| Formula | Space group | System | Theory | Remark | Result |
|---|---|---|---|---|---|
| SiO$_{2}$(101) (α-cristobalite, single SiOH: 4.9 nm⁻²) | - | O atom (in GeH3O3; bonded to 2 O) of the adsorbed product of the step O-GeH3* + O3 → O-GeH2(OOOH)* (earlier: Ge2H6 binds at O-H and loses GeH3 as GeH4; GeH3 = germyl), surface coverage 0.61 nm⁻² | r²SCAN ΔSCF on r²SCAN+rVV10 geometries | not checked against measurements; the product may have lower forms; less sure, as electrons probably drifted into a level that the hole pulls down | O 1s CLS vs. O bonded to 2 O in gas-phase O$_{3}$ -6.30 eV; core-hole screening contribution to the O 1s shift relative to O bonded to 2 O in the gas-phase O$_{3}$ molecule -1.79 eV |
| Si(100)-(2×1), with one OH and one H on each dimer, and every OH on the same side of the row | - | surface O atom (bonded to H and Si, and to Ti of the adsorbate; donating an H bond to O; 0.1 Å above the adsorbate-free surface's top heavy atom) beside intact adsorbed TiI4, coverage 0.85 per nm² | HSE06 ΔSCF on r²SCAN+rVV10 geometries | its lab check passed, but had no case like this; the surface is metastable, as it has a lower form | O 1s BE (vs. E$_{vac}$ of the adsorbate-free surface, one-point calibration to experiment) 537.01 eV |
| hydroxylated anatase TiO$_{2}$(001) slab with 4.7 terminally bound OH per nm² of surface | - | Si atom (bonded to 4 F, and to O of the surface) of intact adsorbed SiF4, surface coverage 0.78 nm⁻² | r²SCAN on r²SCAN+rVV10 geometries | the real surface's full reconstruction is left out | initial-state Bader charge of Si (no core hole) 3.27 e; Bader atomic charge q(Si) in the core-hole final state, hole charge counted 3.55 e; adsorbate Bader electron gain in the core-hole state (overstates charge transfer) 0.31 |
| the aqueous cleavage of the Si-H bond of SiH2(NH2)-H (a cluster model of hydrogen-rich nitride or polysilazane) by water | - | 3 further explicit waters, in pure water, associative path | DLPNO-CCSD(T)/CBS//B3LYP-D4 plus ωB97M-V/SMD solvation | this method missed its lab check | G(reactant complex) − G(separated reactants) at 25 °C 16.9 kJ/mol; Gibbs free energy of the first transition state (Si-O bond formation and 4 H transfers) relative to the separated reactants at 25 °C 79.2 kJ/mol; ΔG(INT) vs. separated reactants (adduct, 25 °C) -11.1 kJ/mol; free energy of the second transition state (Si–H bond breaking with 2 hydrogen transfers) with respect to the isolated reactants at 25 °C 98.4 kJ/mol; Gibbs free energy of the product complex relative to the separated reactants at 25 °C -90.0 kJ/mol |
| dissociation of adsorbed CH$_{2}$CHCHC into adsorbed CHCHCHC and H on Ir(100) | - | - | harmonic transition-state theory on r²SCAN+rVV10//rev-vdW-DF2 | the same calculation in rev-vdW-DF2 missed its lab check on barriers | log10 k$_{f}$(200 °C) in s⁻¹ 12.1; log10 k$_{f}$(300 °C) in s⁻¹ 12.3; log10 k$_{f}$(400 °C) in s⁻¹ 12.4; lg(k$_{rev}$/s⁻¹) at 300 °C, site-normalised, unit coverages 6.7 |
| cobalt metal | No. 194 | fully relaxed (0001)[1-100] shear deformation | RPBE | not checked against measurements | engineering shear strain at peak shear stress 8.8 % |
| oxygen interstitial (O_i) in amorphous In-Ga oxide with In:Ga = 1:1 | - | charge state q = -1, O with one Ga neighbor at 2.00 Å and In neighbors at 2.19 and 2.19 Å | DFT-r2SCAN | a learned potential made the glass | Bader charge of that O -0.95 e |
| 10-cation-layer free-standing slab of F-43m zinc blende ZnO bounded by (110) faces | - | hkl for a 4.5 × 4.5 × 4.5 Å cell, 2×2 in-plane cell, +3 H$_{2}$O per face per 58 Å² | r²SCAN+rVV10 | not checked against measurements; sensitive to the arrangement of H; the k-mesh can miss a band edge | depth of the bulk conduction band minimum below the mean vacuum level of the two faces 3.73 eV |
| amorphous phase of In-Ga-Zn-O with 3:2:1 cation stoichiometry | - | O atom (of a hydroxyl; neighbours Ga at 1.97 Å (which has 5 O), In at 2.22 Å (6 O), In at 2.47 Å (6 O); H at 0.975 Å; 0.97 Å from the defect) at interstitial H (charge +1; as a hydroxyl; nearest metals Ga at 2.4 Å, In at 2.6 Å, Ga at 2.7 Å, Ga at 2.7 Å and In at 3.2 Å) | LAK with a full core hole on r²SCAN geometries | such values missed their lab check; a learned potential made the glass | O K-edge XANES onset shift (same atom, with defect minus without) 2.26 eV; O K-edge XAS centroid shift vs. the same atom in the defect-free structure 0.90 eV |
| bare Ge(100), with buckled dimers (p(2×2)) | - | O atom (in C5O5W; bonded to C; 5.1 Å above the adsorbate-free surface's top heavy atom) of reacted W(CO)6 (split into C5O5W (on Ge) and CO (on Ge)), coverage 0.78 per nm² | PBEsol ΔSCF on r²SCAN+rVV10 geometries | its lab check passed, but had no case like this; other products may be lower; less sure, as electrons probably drifted into a level that the hole pulls down | O 1s BE (vs. E$_{vac}$ of the adsorbate-free surface, one-point calibration to experiment) 537.16 eV |
| cobalt monosilicide | No. 198 | bound Br–vacancy pair, with the vacancy on the Co site,, Br coordinated by 7 Si and 6 Co, vacancy formation energy included, Br from HBr releasing H$_{2}$, removed Co referenced to elemental Co | PBEsol on rescaled r²SCAN geometries | not checked against measurements | solution energy without ZPE correction 8.08 eV; impurity solution energy after r2SCAN zero-point correction 8.08 eV |
| the W vacancy on Si-terminated C11b WSi2(112) | - | top atoms shifted to the lowest form found in the cut's own cell | r²SCAN + transition-state theory with r²SCAN vibrations | this method missed its lab check on pure metals' adatoms; its lowest form is Si vacancy plus W vacancy plus Si adatom; a lower path may exist; may depend on the cell's size; this form of the face wouldn't be stable in equilibrium; may not be converged with the cell's size; an unusually large prefactor, for which the harmonic approximation is untested | log10 of the surface diffusion coefficient for mass transport times layer thickness, δD_s in cm³/s, at 100 °C across [11-1] for the stoichiometric crystal -84.0; log10 of the surface diffusion coefficient for mass transport times layer thickness, δD_s in cm³/s, at 300 °C across [11-1] for the stoichiometric crystal -56.7; log10 of the surface diffusion coefficient for mass transport times layer thickness, δD_s in cm³/s, at 400 °C across [11-1] for the stoichiometric crystal -49.2 |
| moly disilicide | No. 139 | brittle cleavage along a (001) sheet of F solutes occupying Si lattice sites, C11b structure, F sheet of 2.44 nm⁻² or 1 per 4 primitive surface cells, uncharged cell, fracture plane between atomic layers spaced 1.33 Å, Si outermost on each face | PBEsol on rescaled r²SCAN geometries | not checked against measurements; may be of another magnetic state | change in relaxed cleavage energy per fluorine atom (energy of segregation from the crystal to the cleaved surface, negative means embrittlement) -3.14 eV; relative change in relaxed cleavage energy compared with the pristine crystal -23.4 %; relaxed cleavage energy (sum over both faces) 4.04 J m-2 |
| pristine α-Al$_{2}$O$_{3}$(0001) | - | Cl atom (in Cl3Si; bonded to Si, and to Al of the surface; one of 2 alike) of the adsorbed product of the step SiCl3* → SiCl2* + Cl* (earlier: Si2Cl6 dissociates at its bond to SiCl3; SiCl3 = trichlorosilyl), surface coverage 0.73 nm⁻² | r²SCAN on r²SCAN+rVV10 geometries | the product may have lower forms | initial-state Bader charge of Cl (no core hole) -0.75 e; Bader atomic charge q(Cl) in the core-hole final state, hole charge counted -0.02 e; adsorbate Bader electron gain in the core-hole state (overstates charge transfer) 0.14; highest minus lowest initial-state Cl 2p3/2 core-level shift (CLS) among like atoms 0.16 eV |
| the reaction NH2N* → NH2* + N* on Pt(111) | - | - | harmonic transition-state theory on rev-vdW-DF2 | this method missed its lab check on barriers | log10 k$_{f}$(200 °C) in s⁻¹ 2.3; log10 k$_{f}$(300 °C) in s⁻¹ 4.2; log10 k$_{f}$(400 °C) in s⁻¹ 5.5; lg(k$_{rev}$/s⁻¹) at 300 °C, site-normalised, unit coverages 0.0 |
| gaseous Mo(vinyl)F5 | - | name: pentafluoro(vinyl)molybdenum | binary-encounter-Bethe (BEB) theory on G0W0 levels//ωB97X-D3(BJ) | not checked against measurements | total cross section for ionization by electron impact at 100 eV 14.8 Å²; total cross section for ionization by electron impact at 200 eV 13.2 Å²; total cross section for ionization by electron impact at 500 eV 8.48 Å²; total cross section for ionization by electron impact at 1000 eV 5.35 Å² |
| a regular C-C bond near the interface of SiO2 on the polar faces of 4H-SiC (model 4) | - | 1.1 Å into the 4H-SiC from interface 1, the Si face, (0001), of 4H-SiC against SiO2, total charge 0, reaction: C-C + H2S → C-SH + H-C | DFT-r2SCAN | one path at one site in one model; an end point may not be fully relaxed; the path dips below its end; not checked against measurements | ΔE = E$_{final}$ − E$_{initial}$ 1.45 eV |
| gaseous HCOOH | - | name: formic acid | binary-encounter-Bethe (BEB) theory on G0W0 levels//ωB97X-D3(BJ) | this method missed its lab check | peak electron-impact total ionization cross section (TICS) 5.42 Å² |
| niobium trialuminide | No. 139 | D0₂₂, [101] uniaxial-stress tension (transverse and shear stresses zero) | DFT-r2SCAN | - | energy relative to the unstrained structure at 1% tensile strain 1.3 meV/atom; energy relative to the unstrained structure at 2.5% tensile strain 7.9 meV/atom; energy relative to the unstrained structure at 5% tensile strain 29.6 meV/atom; energy relative to the unstrained structure at 7.5% tensile strain 62.5 meV/atom; energy relative to the unstrained structure at 10% tensile strain 104.1 meV/atom; energy relative to the unstrained structure at 12.5% tensile strain 151.9 meV/atom |
| niobium metal | No. 229 | substitutional Au on the Nb site at the 1/2⟨111⟩ edge dislocation, slip vector 1/2⟨111⟩ on (110), line sense along ⟨112⟩, one defect per 8.0 Å of dislocation length | DFT-PBEsol | the same calculation in r2SCAN missed its lab check in other metals; only the best place tried, as it's hardly bound or is repelled | E$_{b}$ to the dislocation, positive if attractive 0.00 eV |
| monoclinic HfO2 | P21/c | W on Hf's site next to Y on Hf's site, in its lowest form at each charge | DFT-r2SCAN | the supercell may bias an open shell's anisotropy; not checked against measurements | minimum principal component of the elastic dipole tensor, charge state -1, Fermi level at the valence band maximum (positive for expansion) 3.8 eV; intermediate principal double-force moment of the defect (elastic dipole, positive = expansive), charge -1, Fermi level at the top of the valence band 5.2 eV; maximum eigenvalue of the elastic dipole tensor P$_{ij}$ for q = -1 and E$_{F}$ = E$_{VBM}$ (positive = expansive) 10.3 eV |
| amorphous Ni60Al15O25 | - | melt-quenched, begun with parallel moments | DFT-PBEsol | its elements have begun to separate, so it may depend on the cell's size; a learned potential made the glass | mean local moment magnitude 0.37 Bohr magnetons; largest local magnetic moment magnitude 0.88 Bohr magnetons |
| 3C-SiC (F-43m) containing 3.0×10²¹ cm⁻³ of substitutional Be_Si (6.25% of the Si sublattice) | - | periodic array of neutral dopants, at the undoped r2SCAN lattice, a competing form, site symmetry 3m | DFT-r2SCAN | not checked against measurements | relative energy ΔE with respect to the lowest-energy configuration of site symmetry -43m 0.04 eV; mean radius R$_{1}$ of the first coordination shell of Be 1.938 Å; shortest nearest-neighbour bond length at the beryllium atom 1.836 Å; longest bond length around Be 2.245 Å; magnitude of the Be off-centring from the lattice site 0.21 Å; spin magnetic moment per dopant atom 0.88 Bohr magnetons |
| molybdenum monophosphide | No. 187 | Re incorporated on the Mo sublattice (Re$_\text{Mo}$), rich limits from the elemental reference phases or the onset of spontaneous vacancy formation, neglecting secondary compound phases | DFT-r2SCAN | not checked against measurements | dissolution energy of Re from bulk Re (Mo-rich) 0.82 eV; dissolution energy of Re from bulk Re (P-rich) -0.60 eV |
| Pt(MeCp)Me3 adsorbed on bare GaN(10-10) | - | coverage 1.01 per nm², reacted: split into PtC8H13 (on Ga and N) and CH3 (on Ga), 4 Pt-C bonds opened | ωB97M-V//r²SCAN+rVV10 | not checked against measurements; other products may be lower | reaction energy for chemisorption from the gas, with reaction at the surface (negative = exothermic) -2.83 eV |
| an O vacancy near the interface of amorphous HfO2 on amorphous SiO2 (model 2) | - | 1.0 Å into the amorphous HfO2 from interface 1, total charge +2, reaction: H in the O vacancy + H on a nearby anion → the vacancy + H2 | r²SCAN + transition-state theory with a kT/h prefactor | one path at one site in one model; the reactants have a lower arrangement; not checked against measurements | base-10 logarithm of the zero-point-corrected forward rate in s⁻¹ at 125 °C 6.3; base-10 logarithm of the zero-point-corrected forward rate in s⁻¹ at 400 °C 9.3 |
| metal-ferroelectric-metal stack of (111)-oriented Pca2_1 Hf$_{0.5}$Zr$_{0.5}$O$_{2}$ and Pt(111) electrodes at zero bias | - | 6 cation planes thick, ordered alloy, fcc Pt strained to fit the film, abrupt single-domain model, polarization counted from cubic fluorite, with 1/2 O removed and 1/2 N added for each outermost cation at its top interface, at the bottom electrode | RPBE on r²SCAN+rVV10 geometries | the same calculation in r2SCAN+rVV10 missed its lab check; an electrode reconstructed; includes any change in the interface's bonding | ΔΦ$_{B}$ for electrons (P away from electrode − P toward electrode) 0.06 eV |
| CuAu-I ordered GaInAs$_{2}$ | - | S–vacancy defect pair (S$_\text{As}$–V$_\text{In}$), ordered alloy, lowest-energy configuration for each charge state | DFT-r2SCAN | the spin is unsure; not checked against measurements | lowest eigenvalue of the elastic dipole tensor in charge state 0 (positive for lattice expansion) -14.0 eV; middle principal value of the elastic dipole tensor P$_{ij}$ at q = 0 (positive = expands the crystal) -10.7 eV; largest principal value of the elastic dipole tensor in charge state 0 (positive for lattice expansion) -3.9 eV |
| clean GaAs(001)-c(4×4)β surface | - | reaction As(CH3)3(g) → As(CH3)2* + CH3* (dissociative adsorption) at the two atoms of one dimer (bare As and bare As), for the centre dimer of a block in a cell of 1.28 nm² | RPBE//r²SCAN+rVV10 | not checked against measurements | reactant adsorption energy (negative if bound) 0.27 eV; reaction energy at the most stable site found, from separated reactants to product 0.50 eV |
| gas-phase abstraction Rh(EtCp)(chd) + OH → Rh(cyclo[CH2CHCHCHCHCH])(EtCp) + H2O | - | chd: 1,3-cyclohexadiene | transition-state theory with Eckart tunneling on PBE0-D3(BJ)//ωB97X-D3(BJ) | not checked against measurements; in ωB97M-V at 300 °C it's limited by collisions, so only an upper bound; part of the path wasn't followed, so the barrier may be higher; overstated, as the saddle lies below the reactants | log₁₀[k$_{∞}$(100 °C)/(cm³ molec⁻¹ s⁻¹)] -9.3; log₁₀[k$_{∞}$(200 °C)/(cm³ molec⁻¹ s⁻¹)] -9.2; log₁₀[k$_{∞}$(300 °C)/(cm³ molec⁻¹ s⁻¹)] -9.2; log₁₀[k$_{∞}$(400 °C)/(cm³ molec⁻¹ s⁻¹)] -9.1 |
| single tin adatom supported on monolayer HfS$_{2}$ in the 1T phase | - | - | HSE06+D3(BJ)//r²SCAN+rVV10 | the same calculation in r2SCAN+rVV10 missed its lab check on metal adatoms; the program warned about an electronic state; may depend on the cell and k-mesh | E$_{ads}$ (vs. isolated atom, negative = bound) -1.929 eV |
| adsorbed Ni monomer on compressively strained Ag(111) (1.5%, biaxial) | - | - | RPBE | not checked against measurements | E$_{a}$ for hopping along the fast-diffusion direction 0.048 eV |